Simulation summary

| formula | symmetry | system | functional | remark | e²qQ/h of ²⁷Al [MHz] | integrated spin magnetization in the atom's Voronoi volume [electrons] |
|---|---|---|---|---|---|---|
| alpha-alumina | - | gallium-copper pair (Ga_Al–Cu_i), charge +2, spin 1/2, about C1 symmetry, nucleus: Al with 6 O at 1.81 to 2.00 Å and 1 Cu at 2.24 Å, 2.24 Å from the atom with the most spin | PBEsol on HSE06 geometries | - | -2.20 | -0.003 |
| wurtzite AlN | P63mc | Mg on Al's site next to interstitial H, charge -1, spin 1/2, about Cs symmetry, nucleus: Al with 4 N at 1.87 to 1.92 Å and 1 H at 1.97 Å, 1.97 Å from the atom with the most spin, mean of 2 alike | DD-PBE0 on HSE06 geometries | this charge is never the stable one | -1.71 | 0.004 |